Simulation summary

| Crystal | System | Functional | Remark | Quadrupole coupling C_Q of ⁶⁷Zn [MHz] | Field-gradient asymmetry η |
|---|---|---|---|---|---|
| amorphous In-Zn oxide (In:Zn = 1:5) | Zn atom (bonded to 4 O at 1.92 to 1.98 Å) (the lower in coupling of 2 such), defect-free, quenched sample 3 | r2SCAN | such values missed their lab check; a learned potential made the glass | 11.6 | 0.69 |
| amorphous GaZnO_x (Ga/Zn = 1/5) | Zn atom (bonded to 4 O; 3.86 Å from the defect) at an O vacancy (charge 0; the missing O was bonded to 1 Ga and 2 Zn; nearest metals Ga at 1.5 Å, Zn at 1.5 Å, Zn at 2.2 Å, Zn at 3.2 Å and Zn at 3.6 Å) | r2SCAN | such values missed their lab check; a learned potential made the glass | -20.8 | 0.64 |